Calculated properties

Within MS0, MgBeO2 in Cm is found to have a heat of formation of -2.7 eV/atom.
Mg2Pt3Si in R-3m was studied in PBEsol, where its heat of formation equals -0.8 eV/atom.
Within r2SCAN+D4+SOC, Te4Bi3AsSe2 in Cm is found to have a heat of formation of -0.2 eV/atom.
Hf4Si3Ge in Pmm2 was studied in r2SCAN, where its heat of formation equals -0.5 eV/atom.
Within rSCAN, ordered BeZn0.5Hg0.5S2 in P-42m (remark: doubtful: it includes the strain energy of another functional's geometry) is found to have a heat of formation of -0.9 eV/atom.
W2AuPd3 in Pmm2 was studied in PBEsol, where its heat of formation equals 0.0 eV/atom.
Within MACE-MPA-0 (machine-learned potential), ZrMn2As2 in I4/mmm (remark: doubtful: it relaxed to a cell whose proportions differ from the given one's by over 8%) is found to have a heat of formation of -0.4 eV/atom.
Within WC, NbZr2SiC4 in P3m1 (remark: doubtful: it includes the strain energy of another functional's geometry) is found to have a heat of formation of 0.0 eV/atom.